YAuAgAl (space group F-43m, #216) by PBEsol -> DOS near EF (about ±0.2 eV) 0.383 states/eV per atom, ⟨vF⟩ 6.886 10⁵ m/s, Voigt–Reuss–Hill shear modulus 13.26 GPa, Young's modulus (Voigt–Reuss–Hill average) 38.18 GPa, C11 126.4 GPa, C12 95.05 GPa
D022 TaPt3 (space group I4/mmm, #139) by r2SCAN+SOC -> DOS near EF (about ±0.2 eV) 0.368 states/eV per atom
TiC (space group P-6m2) by HSE06 -> DOS near EF (about ±0.2 eV) 0.111 states/eV per atom
TaRhAl (space group Imma, #74), lattice parameters set to TaCuAl values by GAM -> DOS near EF (about ±0.2 eV) 0.994 states/eV per atom
Ba2NiHg (space group R3m), on the lattice of Ba2NiZn by HSE06 -> DOS near EF (about ±0.2 eV) 0.628 states/eV per atom, ⟨vF⟩ 3.794 10⁵ m/s
ordered Mo0.75W0.25N (space group P-6m2, #187), -0.8% uniaxial deformation along [11-20] by AM05 -> DOS near EF (about ±0.2 eV) 0.512 states/eV per atom
CaLaAgGa (space group F-43m, #216), lattice parameters set to CaLaCuGa values by PBEsol -> DOS near EF (about ±0.2 eV) 0.649 states/eV per atom, ⟨vF⟩ 4.542 10⁵ m/s
D1a MoNi4 by revTPSS -> DOS near EF (about ±0.2 eV) 1.033 states/eV per atom
Hf2TiN2 (space group R3m, #160) by M11-L -> DOS near EF (about ±0.2 eV) 0.550 states/eV per atom
HfAu2Mg (space group P4/mmm, #123) by HSE06 -> DOS near EF (about ±0.2 eV) 0.545 states/eV per atom, ⟨vF⟩ 6.744 10⁵ m/s
BaCaLa2Rh (space group P4/mmm, #123) by LAK -> DOS near EF (about ±0.2 eV) 0.823 states/eV per atom
LaAg2Al3 (space group P6/mmm, #191) by PBEsol -> DOS near EF (about ±0.2 eV) 0.301 states/eV per atom, Voigt–Reuss–Hill shear modulus 54.60 GPa, Young's modulus (Voigt–Reuss–Hill average) 136.9 GPa, C11 155.0 GPa, C12 55.13 GPa, C13 58.32 GPa